r2SCAN+rVV10 predicts that the (010) surface of NbNiGe (space group Pnma) (3.7 Å film) has a calculated E_gap of 0.00 eV.
r2SCAN+D3(BJ) gives N2SI2 (space group No. 14) (remark: doubtful) a hole effective mass (harmonic mean over directions) of 1.236 m_0.